1. Co1 Ni1 O4 (R-3m): PBE+D3(BJ) E_form -0.78 eV/atom
2. La2ScTiO6 (P4/mmm): DFT-PBE a-axis lattice constant 5.679 Å, c-axis length 4.021 Å, density 5.975 g/cc, average nearest-neighbor distance ⟨d_NN⟩ 2.151 Å, distance from oxygen to the closest atom in its first coordination shell 1.960 Å, longest O bond length in the first coordination shell 2.056 Å
3. Ge1 Hf1 O8 Ti2 (Pmm2), +0.75% shear strain between [010] and [001]: PBE+rVV10L calculated E_g^dir 2.271 eV
4. Co4 Nb1 W1 (F-43m): DFT-PBEsol electronic density of states near the Fermi level (within about 0.2 eV) 1.725 states/eV per atom
5. B4 Fe4 Si1 Zn1 (Cmmm), spins ferromagnetic: DFT-PBEsol a-axis lattice constant 2.918 Å, lattice parameter b 10.61 Å, c-axis length 5.599 Å, density 6.900 g/cc, average nearest-neighbor distance ⟨d_NN⟩ 1.969 Å
6. beta-LiAg (Pm-3m), -1% uniaxial strain along [110]: DFT-PBEsol electronic density of states near the Fermi level (within about 0.2 eV) 0.294 states/eV per atom, elastic strain energy 0.347 meV/atom, longitudinal stress in uniaxial tension (+) or compression (−) -0.466 GPa
7. 1T-TiTe2 (P-3m1), at 1 GPa: PBE+D3(BJ) in-plane ρλ product 15.24 10⁻¹⁶ Ω m², out-of-plane (c-axis) ρλ product 44.52 10⁻¹⁶ Ω m²
8. Hf1 S1 Se1 (P3m1): HSE06@PBE calculated energy band gap 1.36 eV
9. Hf1 Nb1 Te6 Zr1 (P3m1): vdW-DF2 (remark: doubtful: it includes the strain energy of another functional's geometry) E_form -0.46 eV/atom
10. RbLuPI (R3m), at 4 GPa: DFT-PBEsol mean atomic volume 28.5 A^3/atom
11. ordered GeS0.75Se1.25 (C2), -1% biaxial strain in the (001) plane: SevenNet-l3i5 (machine-learned potential) elastic strain energy 0.725 meV/atom, mean in-plane stress σ_∥ (positive = tensile) -0.419 GPa
12. WTi3S3Se5 (Pm), +1.5% biaxial strain in the (001) plane: PBE+D3(BJ) longest S bond length in the first coordination shell 2.476 Å, strain component in the direction normal to (001) -0.865 %
13. Al1 Cr2 O6 V1 (R3): SevenNet-0+D3(BJ) (machine-learned potential) (remark: not the ground state) Hill shear modulus 60.44 GPa, polycrystalline Young's modulus (Hill) 165.0 GPa, C11 288.5 GPa, C12 175.1 GPa, C13 157.8 GPa, C33 271.1 GPa
14. Nb1 O2 (R3m), at 8 GPa: PBE+D3(BJ) a-axis lattice constant 2.937 Å, c-axis length 13.43 Å, density 6.202 g/cc, average nearest-neighbor distance ⟨d_NN⟩ 2.059 Å, average distance from the O site to its 3 nearest neighbors 2.060 Å [experiment: Nb1 O2 (tetragonal, I41/a) at ambient pressure: density = 5.9 g/cm³ (theoretical density)]
15. ScInN2 (R-3m), -1% biaxial strain in the (0001) plane: MACE-MPA-0 (machine-learned potential) mean atomic volume 12.0 A^3/atom
16. C11b NbSi2 (I4/mmm), -0.5% biaxial strain in the (001) plane: DFT (LDA) (remark: without LO-TO splitting) ω_max(Γ) 332 cm⁻¹